Computed values

According to HSE06, LaCdSrBaTe₄ [P2/m] has a DOS within ~0.2 eV of E_F of 0.467 states/eV per atom, a Voigt–Reuss–Hill shear modulus of 16.52 GPa, an aggregate Young's modulus Y (VRH) of 42.49 GPa, a Poisson's ratio (Voigt–Reuss–Hill average) of 0.286, a v_L (polycrystal) of 3.117 km s⁻¹ and a transverse sound velocity v_t of the polycrystalline aggregate of 1.706 km s⁻¹.
At the PBEsol level, Y4AuZn [P4/mmm] (+2.4% biaxial strain in the (001) plane) shows a DOS within ~0.2 eV of E_F of 1.562 states/eV per atom, a strain energy of 6.205 meV per atom and a ⟨σ_∥⟩ (tension positive) of 1.594 GPa.
At the r2SCAN level, Al₄N₂AsSb [P4̄m2] (on the lattice of Ga4N2AsSb) shows a DOS within ~0.2 eV of E_F of 0.202 states/eV per atom.
At the vdW-DF-C09 level, Ir₂SrSi₂ [I4/mmm] shows a DOS within ~0.2 eV of E_F of 0.277 states/eV per atom.
At the r2SCAN level, CeNi3B2 [P6/mmm] shows a DOS within ~0.2 eV of E_F of 1.332 states/eV per atom.
At the optPBE-vdW level, Pd₇Fe₂ [P6̄2m] shows a DOS within ~0.2 eV of E_F of 0.735 states/eV per atom, a spin polarization near E_F of -42.98 % and a maximum local spin moment of 3.154 μ_B.
According to PBEsol+SOC, bcc Pu (remark: not the ground state) has a DOS within ~0.2 eV of E_F of 5.166 states/eV per atom, a maximum local spin moment of 4.844 μ_B, a largest single-atom μ_orb (magnitude) of 1.988 μ_B and a relative total energy (P21/m phase taken as zero) of 959.6 meV per atom.
According to PBEsol, Cu₂PtCo₃ [Amm2] (on the lattice of Co3NiCu2) has a DOS within ~0.2 eV of E_F of 1.014 states/eV per atom, a spin polarization near E_F of -62.35 % and a maximum local spin moment of 1.664 μ_B.
At the LDA level, MgCeNi2P2 [P-3m1] shows a DOS within ~0.2 eV of E_F of 0.598 states/eV per atom.
According to HSE06, Ag3BiSe4 [I-42m] (+2.4% biaxial strain in the (001) plane, other dimensions held) has a DOS within ~0.2 eV of E_F of 0.203 states/eV per atom.
At the SOGGA level, Ca2Rh3Zn [R-3m] (-1% uniaxial strain along [0001]) shows a DOS within ~0.2 eV of E_F of 0.876 states/eV per atom, a strain energy of 0.920 meV per atom and a stress along the uniaxial loading direction (positive for tension) of -1.722 GPa.
According to LDA, NiCu₃ [P6₃/mmc] has a DOS within ~0.2 eV of E_F of 0.481 states/eV per atom.
According to PBEsol, Pt₃W₂ [I4/mmm] has a DOS within ~0.2 eV of E_F of 0.770 states/eV per atom.
According to revTPSS, Ta3W2Mo3 [Pmmm] has a DOS within ~0.2 eV of E_F of 0.507 states/eV per atom.
According to LDA, TaW₂S₄Te₂ [P3m1] has a DOS within ~0.2 eV of E_F of 0.350 states/eV per atom.
According to vdW-DF-cx, Sn₂AuCuLa [I4̄m2] (on the lattice of LaCuAuGe2) has a DOS within ~0.2 eV of E_F of 0.261 states/eV per atom.
According to OFR2, Au₅AgP [P4/mmm] has a DOS within ~0.2 eV of E_F of 0.328 states/eV per atom.
According to LDA, CrNi6Sn [P4/mmm] (+1% uniaxial strain along [001]) has a DOS within ~0.2 eV of E_F of 0.929 states/eV per atom, a spin polarization near E_F of 61.71 % and a maximum local spin moment of 1.452 μ_B.
According to HSE06, Ga₃Hg₄MgCa₂ [P4̄m2] (on the lattice of Ca2MgAu4Ga3) has a DOS within ~0.2 eV of E_F of 0.336 states/eV per atom.
At the TM level, Al₅NbTa₂ [I4/mmm] shows a DOS within ~0.2 eV of E_F of 0.356 states/eV per atom.
According to rVV10, Hf2Mo3N4 [P-3m1] has a DOS within ~0.2 eV of E_F of 0.446 states/eV per atom.
At the rev-vdW-DF2 level, Sn₄Cu₂Ag [C2/m] shows a DOS within ~0.2 eV of E_F of 0.364 states/eV per atom.
According to r2SCAN, PdCu [R-3m] (at 9 GPa) has a DOS within ~0.2 eV of E_F of 0.424 states/eV per atom and a mean Fermi speed of 6.857 10⁵ m/s.
According to TPSS, Si5C3 [P-4m2] (at 1.5 GPa) (remark: doubtful) has a DOS within ~0.2 eV of E_F of 0.231 states/eV per atom.